| Formula | Symmetry | System | Method | Result |
|---|---|---|---|---|
| orthorhombic intermetallic TiV₂W | Immm | -3% equibiaxial strain in (100), other strain components zero | MACE-MPA-0 (machine-learned potential) | strain energy per atom 35.62 meV atom⁻¹; average in-plane stress (tensile positive) -13.79 GPa |
| trigonal In₂Ga₂PSb₃ | P3m1 | -2.4% equibiaxial strain in (0001), other strain components zero | DFT-r2SCAN | strain energy per atom 13.84 meV atom⁻¹; average in-plane stress (tensile positive) -3.216 GPa |
| wolframite-type NiMoO₄ | - | uniaxial strain ∥ [010]: +1.6%, transverse dimensions constant | SevenNet-0 (machine-learned potential) | strain energy per atom 1.403 meV atom⁻¹; uniaxial stress σ (positive in tension) 2.529 GPa |
| rhombohedral intermetallic Cs₃K₂AuBi₂ | R-3m | [0001], [11-20] shear strain component = +3.6% | PET-OMat-S (machine-learned potential) | strain energy per atom 0.659 meV atom⁻¹; tangential stress 0.150 GPa |
| tetragonal intermetallic IrPtAg₂Al₄ | P4mm | under uniaxial strain of +1.5% in the [100] direction | MACE-MPA-0 (machine-learned potential) | strain energy per atom 0.874 meV atom⁻¹; uniaxial stress σ (positive in tension) 1.144 GPa |
| LuBiO4 | P21/c | -1% uniaxial strain along [001] | DFT-r2SCAN | strain energy per atom 0.809 meV atom⁻¹; uniaxial stress σ (positive in tension) -2.009 GPa |
| trigonal titanium oxide (Ti₆O) | P-31c | +2.4% (10-10) biaxial strain | GFN1-xTB (tight binding) | strain energy per atom 14.75 meV atom⁻¹; average in-plane stress (tensile positive) 5.665 GPa |
| monoclinic zirconium titanium nickel silicide (ZrTi₂NiSi₄) | Pm | -1.2% (001) biaxial strain | PET-OMat-S (machine-learned potential) | strain energy per atom 2.360 meV atom⁻¹; average in-plane stress (tensile positive) -2.153 GPa |
| orthorhombic MgZnGa₂Al₂O₈ | Imm2 | -1.5% equibiaxial strain in (001), other strain components zero | SevenNet-l3i5 (machine-learned potential) | strain energy per atom 5.695 meV atom⁻¹; average in-plane stress (tensile positive) -6.126 GPa |
| tetragonal intermetallic InBi | P4/nmm | +1.6% (110) biaxial strain | DFT-r2SCAN | strain energy per atom 2.119 meV atom⁻¹; average in-plane stress (tensile positive) 0.658 GPa |
| CdP2 | Pna21 | +2% biaxial strain in the (100) plane | PET-MAD-S 1.6 (machine-learned potential) | strain energy per atom 5.145 meV atom⁻¹; average in-plane stress (tensile positive) 1.738 GPa |
| wurtzite GaAs | P63mc | -3% biaxial strain in the (11-20) plane | GFN1-xTB (tight binding) | strain energy per atom 15.07 meV atom⁻¹; average in-plane stress (tensile positive) -3.350 GPa |
| Si3C2Sn | P3m1 | +1.5% biaxial strain in the (0001) plane, other dimensions held | MACE-MPA-0 (machine-learned potential) | strain energy per atom 4.957 meV atom⁻¹; average in-plane stress (tensile positive) 3.322 GPa |
| D03-ordered Fe₃Al | - | uniaxial strain ∥ [111]: -3.6%, transverse dimensions constant | MEAM (force field) | strain energy per atom 15.57 meV atom⁻¹; uniaxial stress σ (positive in tension) -12.17 GPa |
| InGa3AlSb5 | Cm | +3% uniaxial strain along [1-100] | DFT-r2SCAN | strain energy per atom 6.391 meV atom⁻¹; uniaxial stress σ (positive in tension) 2.312 GPa |
| alpha-Li₃N | - | +2% (0001) biaxial strain | AM05 | strain energy per atom 3.778 meV atom⁻¹; average in-plane stress (tensile positive) 2.751 GPa |